DFT results

- manganese on the Al sublattice at the Σ3 (111)[1-10] symmetric tilt grain boundary in RuAl with the CsCl structure, GB solute coverage = 3.24 atoms nm⁻²: GGA-PBEsol (remark: the solute's site lies off the boundary plane) Mn dopant magnetic moment 2.65 μB
- a-InGaZnO4 (low density, 4.75 g/cc), O atom (bonded to 2 Ga and 1 Zn; 2.92 Å from the defect) at interstitial H (charge -1; as a hydroxyl; nearest metals Ga at 2.4 Å, Zn at 2.6 Å, In at 2.6 Å, Ga at 3.0 Å and Ga at 3.1 Å): HSE06 on r2SCAN geometries (remark: such values missed their lab check; a learned potential made the glass; metals trap two of the electrons, and in HSE06 such forms are almost never as stable as charge +1; includes a lasting rearrangement of the glass) ¹⁷O C_Q 3.96 MHz
- [Pb(NO3)(H2O)4]+ (solvent: water), roughly square pyramidal, singlet, ligand bound by 1 O; ligand, in any protonation state: nitrate: ωB97M-V/SMD//B3LYP-D4 with 12 explicit outer waters sum of IAO charges on the outer-shell water molecules 0.23 e
- unsupported (01-12) slab of corundum-type α-Al2O3 (space group R-3c) containing 8 cation layers, planes indexed in a 4.8 Å × 4.8 Å × 13.0 Å cell, no surface passivation, after in-plane cell relaxation, using pre-relaxation areas: r2SCAN+rVV10 (remark: not checked against measurements) layer-averaged bond length for cation layer 1 (layer 1 outermost, both faces averaged) 1.850 Å, layer-averaged bond length for cation layer 2 (layer 1 outermost, both faces averaged) 1.909 Å, layer-averaged bond length for cation layer 3 (layer 1 outermost, both faces averaged) 1.890 Å, layer-averaged bond length for cation layer 4 (layer 1 outermost, both faces averaged) 1.898 Å
- unsupported 5-cation-layer (111) slab cleaved from ferroelectric o-ZrO2 (Pca21), polar axis along c, 3 H2O adsorbed on each surface per 46 Å² cell: r2SCAN+rVV10 (remark: not checked against measurements) mean bond length ⟨d⟩ between OH and its 2 cation neighbours on the face with positive bound charge 2.17 Å, ⟨q_Bader⟩ for OH coordinated by 2 cations on the positive polar face -0.70 e, mean bond length ⟨d⟩ between OH and its 3 cation neighbours on the face with positive bound charge 2.34 Å, ⟨q_Bader⟩ for OH coordinated by 3 cations on the positive polar face -0.72 e, average M–H2O bond length for H2O attached to 1 metal center at the P+ surface 2.36 Å, average Bader charge of H2O coordinated to 1 cation on the positively polarized surface -0.01 e
- HfSiO4 (amorphous), reaction Hf-O + H2O → Hf-OH + H-O of one molecule with one Hf-O bond, avg. over 3 typical bond sites: rev-vdW-DF2 on r2SCAN+rVV10 geometries (remark: barely checked against measurements; a learned potential made the glass; probably about 0.2 eV too low, to judge by coupled cluster on molecules; the search is unsure in glasses with a metal; many such bonds gave no path; at some sites the attacked bond doesn't fully break) E(TS) − E(free molecule) − E(empty glass) 0.44 eV
- hexagonal ZnO (P63mc, #186), I2-type BSF on (0001): r²SCAN (remark: this method missed its lab check) planar fault energy 68.4 mJ/m², unrelaxed fault energy 69.1 mJ/m²
- non-crystalline In–Ga–Zn oxide with [In]:[Ga]:[Zn] = 2:1:1, O vacancy (charge +1; the missing O was bonded to 1 In, 1 Ga and 1 Zn; nearest metals Ga at 1.7 Å, In at 1.9 Å, Zn at 2.0 Å, Ga at 3.2 Å and Zn at 3.5 Å): LAK on r2SCAN geometries (remark: not checked against measurements; a learned potential made the glass; this form is never the stable one in HSE06) rms width of the whole ESR spectrum from In, Ga and H hyperfine coupling 207.8 mT, second-moment width √M_2 of the full In, Ga and H ESR hyperfine envelope omitting the nucleus with the largest share of M_2 32.6 mT, spin-density participation ratio normalised to a cell of about 170 atoms 0.054
- HF adsorbed on α-quartz SiO2(10-10) with 7.6 vicinal silanols per nm², molecular adsorbate, areal density 0.76 nm⁻²: ωB97M-V//r2SCAN+rVV10 (remark: the same calculation in r2SCAN+rVV10 missed its lab check) adsorption energy E_ads (negative = exothermic) -0.55 eV
- zinc-blende InP (F-43m), vacancy of P, in its lowest form at each charge: r²SCAN lowest eigenvalue of the elastic dipole tensor in charge state -1, with the Fermi level at the VBM (positive for lattice expansion) -14.4 eV, median eigenvalue of P_ij for q = -1 and E_F = E_v (positive = lattice expansion) -14.4 eV, highest principal component of the elastic dipole tensor, P_max (charge state -1, Fermi level at the valence band maximum, positive for expansion of the host) -3.3 eV
- unsupported 12-cation-layer (101) slab cleaved from ferroelectric o-HfO2 (Pca21), P_s along c, 1 × (OH⁻ on the + face, H⁺ on the − face) adsorbed per cell of area 36 Å²: r2SCAN+rVV10 (remark: not checked against measurements) bond length averaged over cation layer 7 counting inward from the face toward which the polarization points 2.131 Å, bond length averaged over cation layer 8 counting inward from the face toward which the polarization points 2.130 Å, bond length averaged over cation layer 9 counting inward from the face toward which the polarization points 2.131 Å, bond length averaged over cation layer 10 counting inward from the face toward which the polarization points 2.130 Å, bond length averaged over cation layer 11 counting inward from the face toward which the polarization points 2.123 Å, bond length averaged over cation layer 12 counting inward from the face toward which the polarization points 2.065 Å
- C2/m β-Ga2O3 with 8.33% Ce-for-Ga substitution (3.2×10²¹ dopants per cm³), periodically repeated neutral dopants, site with 6 O neighbors, r2SCAN lattice constants of the pristine host, no SOC: LAK on r2SCAN geometries (remark: not checked against measurements; dopant states pin the Fermi level, so the carrier count is an estimate) scattering potential of the dopant for conduction electrons (product of cell volume and r.m.s. matrix element, wave vector change 0.87 Å⁻¹, 1.74 eV from the band edge) 29 eV Å³